Simulation summary

At the B2GP-PLYP-D3(BJ)//ωB97X-D3(BJ) level, the gas-phase ion-pair formation e⁻ + ScPhCl2 → ScPhCl⁺ + Cl⁻ + e⁻ (remark: not checked against measurements) shows a minimum energy thermochemically required for the reaction at 0 K of 7.90 eV.